GGA-PBEsol gives a sheet of TiSSe (remark: doubtful) a WF of 5.49 eV.

TPSS gives Pb2SSe (space group P-4m2) (remark: doubtful) a harmonic mean of the directional hole effective masses of 0.630 m_e.

GGA-PBEsol gives Ti₂Ru₃RhAl₂ (space group P4/mmm, tetragonal) a mean density of states in a window of roughly ±0.2 eV centred on EF of 0.341 states/eV per atom.

BLYP gives Heusler LiAg₂Sn (space group Fm3̄m, cubic) a compression modulus of 53 GPa.